[PET-MAD-S 1.6+D3(BJ) (machine-learned potential)] orthorhombic silicon(IV) sulfide, uniaxial strain ∥ [010]: -0.75%: elastic strain energy = 0.037 meV per atom, σ (uniaxial, tension positive) = -0.057 GPa
[rigid-ion Morse (force field)] rutile-type zirconium oxide, (100) in-plane biaxial strain of +2.4%, no out-of-plane cell relaxation: elastic strain energy = 25.50 meV per atom, average of the two in-plane principal stresses (tension taken as positive) = 12.57 GPa
[EAM (force field)] hexagonal Mg7Ti [P-6m2], (0001)-plane biaxial strain: +1.5%: elastic strain energy = 2.790 meV per atom, average of the two in-plane principal stresses (tension taken as positive) = 1.310 GPa
[PET-MAD-S 1.6 (machine-learned potential)] zinc-blende SiGe [F-43m], -0.8% biaxial strain in the (001) plane: elastic strain energy = 1.018 meV per atom, average of the two in-plane principal stresses (tension taken as positive) = -1.012 GPa
[PET-OMat-S (machine-learned potential)] cubic Na4H3F [Pm-3m], uniaxial strain ∥ [110]: -0.5%: elastic strain energy = 0.055 meV per atom, σ (uniaxial, tension positive) = -0.264 GPa
[r²SCAN] monoclinic ordered Cd0.5Zn0.5O [Cm], +3.38% [010]/[100] shear strain: elastic strain energy = 1.146 meV per atom, stress in shear = 0.767 GPa
[MACE-MPA-0 (machine-learned potential)] 51R-SiC [R3m], +0.75% uniaxial strain along [0001]: elastic strain energy = 0.965 meV per atom, σ (uniaxial, tension positive) = 3.866 GPa
[PET-OMat-S (machine-learned potential)] orthorhombic Ti2SiGeO8 [Imm2], (001) in-plane biaxial strain of -3%, no out-of-plane cell relaxation: elastic strain energy = 26.87 meV per atom, average of the two in-plane principal stresses (tension taken as positive) = -15.97 GPa
[PBE+D3(BJ)] tetragonal Fe4AsPCl2 [P4mm], (001)-plane biaxial strain: +3% (remark: doubtful): elastic strain energy = 13.60 meV per atom
[MACE-MPA-0 (machine-learned potential)] tetragonal NbZrCN [P4/mmm], uniaxial strain ∥ [100]: -1.5%: elastic strain energy = 3.071 meV per atom, σ (uniaxial, tension positive) = -5.598 GPa
[r²SCAN] tetragonal In2GaPSb2 [I-4m2], [001] axis strained by +2%, remaining dimensions unchanged: elastic strain energy = 2.873 meV per atom, σ (uniaxial, tension positive) = 1.545 GPa
[RPBE] tetragonal LuIn2Ga [P4/mmm], uniaxial strain ∥ [100]: +1.6% (remark: doubtful): elastic strain energy = 1.388 meV per atom
[PBE] rhombohedral Ga5P2As2Sb [R3m], (10-10) in-plane biaxial strain of -2.4%, no out-of-plane cell relaxation: elastic strain energy = 13.99 meV per atom, average of the two in-plane principal stresses (tension taken as positive) = -4.041 GPa
[MACE-MPA-0 (machine-learned potential)] trigonal CdZn5S5Se [P3m1], (11-20)-plane biaxial strain: -1%: elastic strain energy = 1.527 meV per atom, average of the two in-plane principal stresses (tension taken as positive) = -1.124 GPa
[r²SCAN] orthorhombic NbVO5 [Pmn2_1], uniaxial strain ∥ [010]: -3% (remark: doubtful): elastic strain energy = 6.127 meV per atom
[SevenNet-0 (machine-learned potential)] monoclinic Sc8P3I3 [C2/m], [001] axis strained by -1.5%, remaining dimensions unchanged: elastic strain energy = 2.786 meV per atom, σ (uniaxial, tension positive) = -1.446 GPa
[PET-MAD-S 1.6 (machine-learned potential)] monoclinic ZrTi2PdSi4 [Pm], [010] axis strained by +3%, remaining dimensions unchanged: elastic strain energy = 8.604 meV per atom, σ (uniaxial, tension positive) = 5.642 GPa
[PBEsol] Tl4PbTe3 [I4/mcm], +1.5% biaxial strain in the (001) plane: elastic strain energy = 2.203 meV per atom, average of the two in-plane principal stresses (tension taken as positive) = 0.870 GPa
[PET-OMAD-S+D3(BJ) (machine-learned potential)] monoclinic Cs5RbBr6 [P2/m], uniaxial strain ∥ [100]: -1.6%: elastic strain energy = 0.847 meV per atom, σ (uniaxial, tension positive) = -0.495 GPa
[LDA] RbKH4N2 [Pm], +0.75% uniaxial strain along [100]: elastic strain energy = 0.027 meV per atom, σ (uniaxial, tension positive) = 0.221 GPa
[Stillinger-Weber (force field)] monoclinic Zn6S5Te [Cm], [100] axis strained by +2%, remaining dimensions unchanged: elastic strain energy = 3.243 meV per atom, σ (uniaxial, tension positive) = 2.381 GPa
[PBE] HfTi3O8 [Immm], +2% uniaxial strain along [010]: elastic strain energy = 4.863 meV per atom, σ (uniaxial, tension positive) = 7.017 GPa
[vdW-DF-C09] KLaSiS4 [P21/m], +2.4% biaxial strain in the (001) plane: elastic strain energy = 6.175 meV per atom, average of the two in-plane principal stresses (tension taken as positive) = 1.637 GPa
[r²SCAN] cubic diamond (carbon), uniaxial strain ∥ [001]: +1.5%: elastic strain energy = 4.116 meV per atom, σ (uniaxial, tension positive) = 16.07 GPa
[LDA] BaCaF4 [P4/mmm], +2% biaxial strain in the (001) plane: elastic strain energy = 5.267 meV per atom, average of the two in-plane principal stresses (tension taken as positive) = 2.685 GPa
[Stillinger-Weber (force field)] tetragonal ordered HgS0.5Se0.5 [P-4m2], [001] axis strained by +1%, remaining dimensions unchanged: elastic strain energy = 0.660 meV per atom, σ (uniaxial, tension positive) = 0.792 GPa
[r²SCAN] wurtzite ZnO [P63mc], +3.6% shear strain between [0001] and [11-20] (remark: doubtful: it includes the strain energy of another functional's geometry): elastic strain energy = 1.968 meV per atom
[PBE] monoclinic MgZnSiO4 [C2/m], uniaxial strain ∥ [010]: -3%: elastic strain energy = 2.574 meV per atom, σ (uniaxial, tension positive) = -2.778 GPa
[PBE] tetragonal Ca4ZnO5 [I4/mmm], [001] axis strained by +1.6%, remaining dimensions unchanged: elastic strain energy = 1.833 meV per atom, σ (uniaxial, tension positive) = 2.963 GPa
[PET-OMat-S (machine-learned potential)] monoclinic cobalt diantimonide [P2_1/c], (001)-plane biaxial strain: +3%: elastic strain energy = 21.17 meV per atom, average of the two in-plane principal stresses (tension taken as positive) = 5.306 GPa
[PBEsol] beta-Ge3N4 [P63/m], +1% biaxial strain in the (0001) plane, other dimensions held: elastic strain energy = 3.433 meV per atom, average of the two in-plane principal stresses (tension taken as positive) = 4.341 GPa
[PET-OMAD-S (machine-learned potential)] tetragonal RuCuAl4 [P4/mmm], (110) in-plane biaxial strain of +1.5%, no out-of-plane cell relaxation: elastic strain energy = 6.201 meV per atom, average of the two in-plane principal stresses (tension taken as positive) = 3.891 GPa